Computed values

## H3PO4-mediated aqueous Si–O bond hydrolysis in the Si(NHSiH3)2(OH)-OSiH3 cluster model of SiO_xN_y, 1 M etchant, 3 more waters treated explicitly, associative channel
r2SCAN-D4/SMD//B3LYP-D4 results
remark: this method missed its lab check; in ωB97M-V/SMD it lies below a neighboring minimum, so is no barrier from that side
G(TS2) − G(separated reactants) for H transfer at 25 °C: 22.7 kJ/mol
Gibbs free energy of TS3 (H transfer) relative to the separated reactants at 25 °C: 44.6 kJ/mol

## AlN [P63mc], ordered alloy with B on 1 of 4 Al sites, wurtzite structure, neutral Al3BN4 cell of symmetry P3m1, B fills whole (0001) planes, in tension along [0001], other stresses relaxed
r²SCAN results
remark: not checked against measurements; earlier instabilities weren't tested
ideal strength in tension (first peak of the true stress vs. strain curve): 51.6 GPa
engineering tensile strain at peak stress: 15 %
relative change in theoretical tensile strength σ_th vs. the pure host: 20.7 %

## Cu (copper) [Fm-3m], [221] tensile deformation with full transverse and shear relaxation
RPBE results
remark: the same calculation in r2SCAN missed its lab check
ideal strength in tension (first peak of the true stress vs. strain curve): 5.56 GPa

## NiAl [Pm-3m], step along [011] on the Al-ended (100) surface, unreconstructed, one layer high
LDA on rescaled PBEsol geometries results
remark: the same calculation in r2SCAN+rVV10 missed its lab check; not converged with the slab's thickness or the k-mesh; sensitive to numerical error, as the lowest step costs so little
edge energy per length divided by that of the step parallel to [010]: 7.57